At the RPBE level, Ag13Ga5 (Pm) (remark: relaxed again to a volume 8% larger than its try's) shows a hydrogen adsorption energy calculated with the RPBE functional of 0.24 eV, a RPBE-calculated adsorption energy E_ads for OOH of 3.543 eV and a relative adsorption energy E_ad(H) − E_ad(OOH) at the RPBE level of -3.31 eV.